Formula & Space group & Case & Functional & Remark & Result \\
\hline
SrAl4 & I4/mmm & (100) surface, 4.4 Å film & DFT (PBE) & - & density of states within about 0.2 eV of the Fermi level 0.587 states/eV per atom \\
millerite (NiS) & R3m & (11-20) surface plane, thickness t = 18.8 Å & optB86b-vdW & - & density of states within about 0.2 eV of the Fermi level 0.442 states/eV per atom \\
CuAu-type PtNi (110) & - & thickness t = 5.7 Å & DFT (PBE) & - & density of states within about 0.2 eV of the Fermi level 2.328 states/eV per atom \\
VFeB2 (010) & Amm2 & thickness t = 9.0 Å & DFT (PBE) & - & density of states within about 0.2 eV of the Fermi level 0.644 states/eV per atom; spin polarisation near the Fermi level -1.06 %; largest spin moment on one atom 1.797 μB \\
Y2AlSi2 (100) & Immm & thickness t = 8.1 Å & DFT (PBEsol) & doubtful & density of states within about 0.2 eV of the Fermi level 0.644 states/eV per atom \\
FeCoB & Fmmm & (110) surface, 7.1 Å film & DFT (r2SCAN) & - & density of states within about 0.2 eV of the Fermi level 0.599 states/eV per atom; spin polarisation near the Fermi level -42.48 %; largest spin moment on one atom 2.839 μB \\
HfTiSi2 (100) & Pmn2_1 & thickness t = 3.7 Å & DFT (r2SCAN) & - & density of states within about 0.2 eV of the Fermi level 0.575 states/eV per atom \\
Ta2AsP & P-6m2 & (11-20) surface, 6.6 Å film & AM05 & doubtful & density of states within about 0.2 eV of the Fermi level 0.240 states/eV per atom \\
TaSTe & R3m & isolated sheet, number of layers: 2 & DFT (r2SCAN) & - & density of states within about 0.2 eV of the Fermi level 0.703 states/eV per atom \\
ReCoP (010) & Pnma & thickness t = 3.8 Å & vdW-DF-C09 & - & density of states within about 0.2 eV of the Fermi level 1.012 states/eV per atom \\
CsCl-type TiFe (110) & - & thickness t = 4.1 Å & DFT-LDA & - & density of states within about 0.2 eV of the Fermi level 1.395 states/eV per atom \\
MnFeCo & P3m1 & - & DFT-LDA & - & density of states within about 0.2 eV of the Fermi level 1.351 states/eV per atom; mean Fermi velocity 2.983 10⁵ m/s \\
MnP-type PtGe (001) & - & thickness t = 6.1 Å & optB88-vdW & - & density of states within about 0.2 eV of the Fermi level 0.507 states/eV per atom \\
InGaNAs & P3m1 & - & DFT (PBEsol) & - & density of states within about 0.2 eV of the Fermi level 0.105 states/eV per atom \\
Au3In (100) & I4/mmm & thickness t = 4.1 Å & DFT (PBEsol) & doubtful & density of states within about 0.2 eV of the Fermi level 0.290 states/eV per atom \\
Heusler LiPd2Ge & Fm-3m & (110) surface, 6.4 Å film & DFT (PBEsol) & - & density of states within about 0.2 eV of the Fermi level 0.453 states/eV per atom \\